DFT results

[DFT (PBEsol)] Si3GeSn2 (I-4m2), at 1 GPa (remark: without LO-TO splitting): ω_max(Γ) = 372 cm-1
[PBE+U] V2Mn9FeO16 (C2/m, no. 12): cell parameter a = 19.78 Å, cell length b = 6.249 Å, cell length c = 5.536 Å, ∠(a, c) of the conventional cell = 99.60 degrees
[DFT (PBEsol)] Sr2HfNbO6 (P4/mmm): cell parameter a = 4.056 Å, cell length c = 8.123 Å, density = 6.742 g/cm3, mean distance to the closest neighbouring atom = 2.187 Å
[DFT (PBE)] CaS (calcium sulfide) (P6_3/mmc, no. 194): density = 2.118 g/cm3, mean distance to the closest neighbouring atom = 2.776 Å, cell parameter a = 4.809 Å, cell length c = 5.648 Å, minimum nearest-neighbour distance for Ca = 2.776 Å [measured: CaS (oldhamite, Fm-3m): density = 2.59 g/cm³ (calculated from X-ray cell)]
[PET-OMAD-S (machine-learned potential)] In2Ga3AlP6 (Cm): formation energy per atom = -0.35 eV/atom
[rev-vdW-DF2] 3R-tungsten disulfide: G_H = 42.36 GPa, VRH Young's modulus = 102.7 GPa, total energy per atom referenced to the 2H (trigonal prismatic) polymorph = 0.87 meV atom⁻¹, Poisson's ratio (Hill) = 0.212 [measured: WS2 (P63/mmc): Young's modulus = 302.4 GPa (monolayer)]
[DFT (LDA)] cubic cesium calcium chloride, (110) in-plane biaxial strain of -3%: E_strained − E_unstrained = 10.81 meV atom⁻¹, mean in-plane stress σ_∥ (positive = tensile) = -2.110 GPa
[GFN1-xTB (tight binding)] Ga3Al3As5Bi (P3m1, no. 156): mean atomic volume = 25.1 Å^3/atom